Calculated properties

reaction Al(acac)Cl2* → Al(acac)Cl* + Cl* on Al-terminated NiAl(100), acac: acetylacetonate
functional: rev-vdW-DF2
Al-Cl distance in the transition state (breaking bond): 3.37 Å
magnitude of the transition state's imaginary frequency (rigid slab): 54 cm-1
net Bader charge on the adsorbate in the transition state: -2.63 e
zero-point correction to the forward barrier: -0.01 eV

the reaction Al(CH3)2Cl* → Al(CH3)2* + Cl* on Al/Rh-terminated RhAl(110) precovered with 15.8 Al per nm², 1.01 nm² cell
functional: rev-vdW-DF2
remark: the surface itself rearranges
Al-Cl distance in the transition state (breaking bond): 3.19 Å
magnitude of the transition state's imaginary frequency (rigid slab): 54 cm-1
net Bader charge on the adsorbate in the transition state: -0.59 e
zero-point correction to the forward barrier: -0.02 eV

the reaction Al(C2H5)Cl* → Al(C2H5)* + Cl* on Al/Cu-terminated θ-CuAl2(101)
functional: rev-vdW-DF2
remark: the surface itself rearranges
Al-Cl distance in the transition state (breaking bond): 2.82 Å
magnitude of the transition state's imaginary frequency (rigid slab): 40 cm-1
net Bader charge on the adsorbate in the transition state: -0.20 e
zero-point correction to the forward barrier: -0.01 eV

reaction Al(CH3)2Cl* → Al(CH3)2* + Cl* on Al-terminated RuAl(100) precovered with 1.9 dmbd per nm², 1.61 nm² cell, dmbd: 2,3-dimethylbutadiene
functional: rev-vdW-DF2
remark: the barrier may be too high, as the path starts above the reactants' lowest state; the saddle has no imaginary mode on a rigid slab
Al-Cl distance in the transition state (breaking bond): 3.16 Å
net Bader charge on the adsorbate in the transition state: -0.34 e
zero-point correction to the forward barrier: -0.03 eV

the reaction AlCl3* → AlCl2* + Cl* on Al-terminated γ-TiAl(110) precovered with 4.4 N(CH3)2 per nm², 1.37 nm² cell
functional: rev-vdW-DF2
remark: the saddle has no imaginary mode on a rigid slab; the layer rearranges into a higher form than its reference, and a lower one may exist
Al-Cl distance in the transition state (breaking bond): 2.50 Å
net Bader charge on the adsorbate in the transition state: -0.54 e
zero-point correction to the forward barrier: -0.02 eV